| crystal | space group | system | functional | remark | result |
|---|---|---|---|---|---|
| anatase TiO2(101) covered with 10.3 F per nm² | - | ligand transfer F* + SiCl2(CH3)2 → Cl* + SiFCl(CH3)2, which hands Cl to a top Ti atom (originally bonded to 4 O and 2 F), A = 1.16 nm² per surface cell | rev-vdW-DF2//r2SCAN+rVV10 | r2SCAN+rVV10 missed its lab check on barriers | activation barrier (from the adsorbed state) 1.26 eV; transition-state energy (relative to the separated reactants) 0.96 eV; reverse barrier (from the adsorbed products) 0.69 eV |
| amorphous Si2N2O with surface coverages of 1.7 nm⁻² for NH2, 3.4 nm⁻² for OH and 3.4 nm⁻² for NH | - | reaction O-H* + GeH4 → O-GeH3* + H2, slab cell with a surface area of 1.18 nm² | r2SCAN+rVV10 | one patch of a glass that a learned potential made; the slab has a lower form | H-H distance at the transition state (a bond that the reaction forms) 0.79 Å; Ge-O distance at the transition state (a bond that the reaction forms) 3.28 Å; O-H distance at the transition state (a bond that the reaction breaks) 1.72 Å; Ge-H distance at the transition state (a bond that the reaction breaks) 2.26 Å; lower bound on the transition state's imaginary frequency 194 cm-1; zero-point correction to the transition-state energy (relative to the separated reactants) -0.02 eV |
| amorphous SiO2 with 4.1 OH/nm² | - | reaction [C7H17NO2Si]H* + Ru(EtCp)2 → [C7H17NO2Si]Ru(EtCp)* + EtCpH (Ru(EtCp)2 = bis(ethylcyclopentadienyl)ruthenium) at a full inhibitor layer of (3-aminopropyl)triethoxysilane (bound by APTES + H* → SiC7H18NO2* + C2H6O; 1.4 per nm²), less one molecule per cell,, slab cell with a surface area of 1.45 nm² | HSE06-D3(BJ)//r2SCAN+rVV10 | not checked against measurements; one patch of a glass that a learned potential made; other bonds change too; the slab has a lower form | reaction energy (from the separated reactants to the adsorbed products) 0.76 eV |
| single Rh adatom on chlorinated monoclinic HfO2(-111), with 2.3 terminal Cl and 6.9 bridging Cl per nm² | - | surface reaction allowed | r2SCAN+rVV10 | this method missed its lab check; may include a change of the surface itself; it reacts with the surface, and a lower structure may well be missing | binding energy against the free atom (positive if bound) 3.36 eV |
| single water molecule incorporated molecularly or as two hydroxyl groups in amorphous indium gallium zinc oxide (In:Ga:Zn = 4:1:1) | - | at a site beside a void where it rests at charge 0 as two hydroxyls, with O bonded to In at 2.25 Å, In at 2.28 Å, In at 2.46 Å, and O bonded to In at 2.30 Å, In at 2.36 Å, In at 2.43 Å, In at 2.55 Å, Fermi level at the conduction band minimum, against water vapour | HSE06 (relaxed in HSE06) | a learned potential made the glass; not checked against measurements, and a related check on crystals missed; without dispersion; one site in one model | formation energy (charge 0) -1.29 eV |
| amorphous In-Ga-Zn-O (In:Ga:Zn = 2:3:1) | - | Zn atom (neighbours O at 1.87, 1.93 and 1.99 Å; nearest metal Ga at 3.06 Å; 2.1 Å from the defect) at an O vacancy holding one H (charge 0; as H on metal; the missing O was bonded to 2 Ga and 1 Zn; nearest metals Zn at 2.1 Å, In at 2.1 Å, In at 2.5 Å, Ga at 3.2 Å and Ga at 3.6 Å) | LAK on r2SCAN geometries | a learned potential made the glass; this form is never the stable one in HSE06 | net s spin on the atom (in its PAW sphere) 0.003 electrons; net p spin on the atom (in its PAW sphere) 0.011 electrons; net d spin on the atom (in its PAW sphere) 0.014 electrons |
| aqueous cleavage of the Si-N bond of SiH3-NHSiH3 (a cluster model of hydrogen-rich nitride or polysilazane) by F⁻ | - | with 3 extra explicit water molecules and 1 M etchant, via an associative route | ωB97M-V/C-PCM//B3LYP-D4 | this method missed its lab check; the change with temperature is unreliable; rough, as its top isn't a saddle; ωB97M-V's Si-N barriers are far below those from measured etch rates | log10 of the Eyring rate per bond in s⁻¹ (80 °C, 1 mol/L of etchant) 0.2 |
| gas-phase dissociative ionization e⁻ + ZrCpCl3 → ZrCpCl2⁺ + Cl + 2 e⁻ | - | - | ωB97M-V//ωB97X-D3(BJ) | not checked against measurements | thermochemical threshold energy at 0 K 11.61 eV |
| diamond cubic Si | Fd-3m | Rh on Si's site, charge +1, no free-carrier scattering, 1e20 defects/cm³ | r2SCAN + T-matrix and Boltzmann transport | this method missed its lab check on dopants that give free carriers | lattice thermal conductivity at 300 K (free paths limited by boundaries to 20 nm) 13.4 W/(m K); lattice thermal conductivity at 300 K (free paths limited by boundaries to 100 nm) 25.7 W/(m K); lattice thermal conductivity at 300 K (free paths limited by boundaries to 1000 nm) 39.8 W/(m K) |
| otherwise H-terminated Ge(001)-(2×1) | - | reaction Cl* + H* → HCl(g) (recombinative desorption) at the two atoms of one dimer (Ge-Cl and Sn-H), lateral cell area of 2.56 nm² | transition-state theory on r2SCAN+rVV10 | this method missed its lab check on barriers; the products lie above the transition state | log10 of the rate constant of crossing the barrier in s⁻¹ (300 °C) 0.0; log10 of the rate constant of crossing the barrier in s⁻¹ (400 °C) 2.0; log10 of the rate constant of crossing the barrier in s⁻¹ (500 °C) 3.4 |
| RuAl | Pm-3m, cubic | substrate-free layer, 1.05 nm thick, parallel to the (110) plane, conduction along [1-10] at 300 K, 5 atomic planes thick | PBEsol + non-self-consistent spin-orbit coupling on rescaled r2SCAN geometries | not checked against measurements; functionals differ widely on its moments | ballistic conductance per width (Fermi level shifted by -0.2 eV) 12.7 G₀/nm; ballistic conductance per width (Fermi level shifted by -0.1 eV) 12.4 G₀/nm; ballistic conductance per width (Fermi level shifted by +0.1 eV) 10.3 G₀/nm; ballistic conductance per width (Fermi level shifted by +0.2 eV) 8.27 G₀/nm |
| amorphous In-Ga-Zn-O (In:Ga:Zn = 2:2:1) | - | O atom (bonded to 2 Ga; to 1 In and 2 Ga without the defect; 3.38 Å from the defect) at interstitial H (charge -1; as a hydroxyl; nearest metals In at 2.6 Å, In at 2.8 Å, In at 2.9 Å, Ga at 3.0 Å and In at 3.1 Å) | LAK on r2SCAN geometries | such values missed their lab check; a learned potential made the glass; the structure isn't a minimum in HSE06; metals trap two of the electrons, and in HSE06 such forms are almost never as stable as charge +1; includes a lasting rearrangement of the glass | quadrupole coupling C_Q of ¹⁷O -4.07 MHz |
| gas-phase reaction SiBr3CH3 → SiBr2CH3 + Br | - | - | a collision-limit estimate on r2SCAN-D4//PBE0-D3(BJ) with Lindemann falloff | not checked against measurements | log10 of an upper bound on the rate constant in s⁻¹ (300 °C, in 100 Pa of N2) -16.4 |
| the reaction Mo((CH3)3CN)2Cl2* + B* → Mo((CH3)3CN)2Cl* + BCl* on Mo(110) | - | - | optB88-vdW//rev-vdW-DF2 | this method puts whole depositions too far uphill | reaction energy (each species adsorbed separately) 0.59 eV |
| V_OH defect (one H inside an O vacancy) in amorphous InGaZnO4 | - | q = 0, H–Ga = 1.56 Å, nearest O at 2.82 Å from H | r²SCAN | a learned potential made the glass | Bader charge of H -0.40 e |
| β-Si3N4(0001) with 6.0 NH2 and 6.0 NH per nm² | - | reaction N-SiH3* + NH3 + NH3 → N-SiH2(NH2)* + H2 + NH3 (co-reactant's ligand exchange; following N-H* + SiH3(NiPr2) → N-SiH3* + HNiPr2; the grafted Si is bonded to one NH of the surface), 1.50 nm² cell | RPBE//r2SCAN+rVV10 | not checked against measurements | co-adsorption energy of both molecules before reaction (negative if bound) -0.17 eV; reaction energy (from the separated reactants to the separated products) -0.22 eV; reaction energy (from the separated reactants to the adsorbed products, before desorption) -0.23 eV; desorption energy of both gaseous products 0.01 eV |
| wurtzite Al0.67Sc0.33N containing 16.7 at.% boron relative to total cations | - | (0001) film, in-plane biaxial strain +1%, a single quasi-random Al24Sc16B8N48 configuration | r2SCAN+rVV10 | this method missed its lab check | optical permittivity perpendicular to c 5.29; optical permittivity along c 5.41 |
| gaseous COBr | - | name: bromooxocarbon | ωB97M-V//ωB97X-D3(BJ) | not checked against measurements | vertical ionization energy 10.09 eV; vertical electron affinity 2.14 eV; adiabatic electron affinity (the anion is in loosely held pieces) 3.51 eV; anion vertical detachment energy (the anion is in loosely held pieces) 3.34 eV |
| 0.25 ML O(hcp)/Ru(0001) in the (2×2) phase | - | reaction BuSH → SBu* + H* (by S-H scission, with the H going to the surface's O; BuSH = butanethiol), 1.01 nm² surface unit cell, gas-phase pressure of 10 Pa | transition-state theory on rev-vdW-DF2//r2SCAN+rVV10 | this method missed its lab check on sticking probabilities | log10 of the rate constant of the reaction from the adsorbed state in s⁻¹ (250 °C) 9.0 |
| α-Al2O3 | R-3c, rhombohedral | carbon interstitial (C_{i}), charge +3, spin 1/2, about C1 symmetry, nucleus: O with 4 Al at 1.85 to 2.01 Å, 2.49 Å from the atom with the most spin | HSE06 | a lower, rearranged state exists | isotropic ¹⁷O hyperfine coupling a -14.8 MHz; axial ¹⁷O hyperfine coupling b (A∥ = a + 2b) -5.90 MHz; quadrupole coupling eQVzz/h of ¹⁷O 2.39 MHz; field-gradient asymmetry η 0.70; net spin on the atom (in its Voronoi cell) 0.034 electrons; net s spin on the atom (in its PAW sphere) 0.002 electrons |
| HBr(ads) on TiSi2(021) (C49 structure, Si termination, a < c < b) | - | - | detailed balance with unit sticking on r2SCAN+rVV10//rev-vdW-DF2 | the same calculation in rev-vdW-DF2 missed its lab check on binding energies; some starts fell apart, so it may be short-lived | log10 of the desorption rate constant in s⁻¹ (200 °C) 11.9; log10 of the desorption rate constant in s⁻¹ (300 °C) 12.3; log10 of the desorption rate constant in s⁻¹ (400 °C) 12.6 |
| lone Cd atom on a substrate-free h-BN monolayer having a single vacancy at an N site | - | at the first-order saddle point of the penetration path | r2SCAN+rVV10 | - | deformation energy of the sheet 7.05 eV |
| perovskite SrTiO3 with 2 Er substituting for Ti and 1 O vacancy per 4 formula units | - | configuration: lowest-energy found, stress: none, space group: Pm, axes: pseudocubic (a ≤ b ≤ c) | r2SCAN+rVV10 | this method missed its lab check; omits the quantum motion that keeps real SrTiO3 non-polar | soft-mode frequency along a 148 cm-1; soft-mode frequency along b 197 cm-1; soft-mode frequency along c 135 cm-1; soft-mode share of the ionic permittivity along a 0.11; soft-mode share of the ionic permittivity along b 0.18; soft-mode share of the ionic permittivity along c 0.13 |
| Ga-Zn-O in the amorphous phase (Ga:Zn at. ratio 2:1) | - | O atom (bonded to 4 Ga; to 2 Ga without the defect; 3.82 Å from the defect) at an O vacancy holding two H (charge 0; as two H on metals; the missing O was bonded to 3 Ga; nearest metals Ga at 1.6 Å, Ga at 2.2 Å, Ga at 3.1 Å, Zn at 3.2 Å and Ga at 3.3 Å) | r²SCAN | such values missed their lab check; a learned potential made the glass | quadrupole coupling C_Q of ¹⁷O 3.48 MHz; field-gradient asymmetry η 0.67 |
| TiCl2* → TiCl* + Cl* on the Al-terminated Al3Ti(110) surface | - | - | RPBE//rev-vdW-DF2 | - | activation barrier from the adsorbed reactant 0.66 eV |
| cubic SrTiO3 | Pm-3m | interstitial F | r²SCAN | - | Bader charge of the F atom (defect charge +1) -0.82 e; Bader charge of the F atom (defect charge -1) -0.79 e |
| the intermediate in the aqueous oxidation of the Si-Si bond of Si(SiH3)2(OH)-SiH3 (a cluster model of silicon) by H2O2 | - | 3 further explicit waters, etchant at 1 mol/L, multistep oxidation; at this point: adduct | B3LYP-D4/C-PCM | - | Si-Si distance (bond to the leaving group) 2.472 Å |
| Ir | Fm-3m, cubic | tensile loading in the [111] direction, uniaxial stress state | r²SCAN | - | stiffness of the softest long-wavelength acoustic wave (at 5% tensile strain) 142.0 GPa; stiffness of the softest long-wavelength acoustic wave (at 7.5% tensile strain) 113.2 GPa |
| (110) surface of tantalum carrying 0.8 Cl per nm² on the terrace | - | etch step *TaCl4 + *Cl → TaCl5(g) (the Ta is an adatom, and takes Cl from the terrace), A = 1.23 nm² per surface cell | rev-vdW-DF2//r2SCAN+rVV10 | not checked against measurements; the initial surface has a lower form | reaction energy (to the separated products) 5.32 eV |
| HfZrO4 | Pc, monoclinic | oxygen monovacancy next to aluminum substituting for zirconium (V_{O}–Al_{Zr}), polar orthorhombic phase, Hf and Zr in alternate (001) planes, charge +2, spin 1/2, on the O site with 2 Hf and 2 Zr at a mean 2.19 Å, about C1 symmetry, nucleus: Hf with 6 O at 2.00 to 2.21 Å, 3.26 Å from the atom with the most spin | PBEsol on HSE06 geometries | - | net spin on the atom (in its Voronoi cell) -0.004 electrons |
| 3-layer stack of BN in Ab Ca Ab stacking | - | sites labeled bottom to top, uppercase for anions, external vertical field D/ε0, upward taken as positive, frozen geometry, potential in the vacuum above minus that below, external linear potential removed | LDA | not checked against measurements | electrostatic potential step at -2 V/nm -1249.7 mV; electrostatic potential step at -1 V/nm -625.0 mV; electrostatic potential step at -0.4 V/nm -250.0 mV; electrostatic potential step at 0 V/nm 0.0 mV; electrostatic potential step at 0.4 V/nm 250.0 mV; electrostatic potential step at 1 V/nm 625.0 mV |
| Al7BN8 | Cm, monoclinic | arsenic interstitial (As_{i}), chemically ordered alloy | DD-RSH-CAM | a lower state may be missing; the carriers may be the host's own; a charge may not be stable; this method missed its lab check | transition level above valence band (-2/-3) 5.37 eV; transition level below conduction band (-2/-3) 0.54 eV |